DFT results

rev-vdW-DF2//r²SCAN+rVV10 run on Ru(0001), with a quarter layer of O in hcp hollows (2×2), reaction Ru(dmbd)(CO)3 → C9H9O3Ru* + H* (by C-H scission, on the surface's metal atoms; Ru(dmbd)(CO)3 = tricarbonyl(2,3-dimethylbutadiene)ruthenium), 1.01 nm² cell (remark: not checked against measurements) finished: energy change of reaction from isolated reactants to adsorbed products = -1.80 eV